Computed values

GaMoTi2 (P4/mmm) by r2SCAN -> phonon contribution to the basal-plane electrical resistivity at 300 K 21.58 μΩ cm, c-axis ρe-ph at 300 K 36.06 μΩ cm, electron-phonon mass enhancement parameter λ 0.420, electron mean free path at 300 K 5.518 nm
PtScF6 (P-1) by PBEsol (remark: without LO-TO splitting) -> ω_max(Γ) 614 cm-1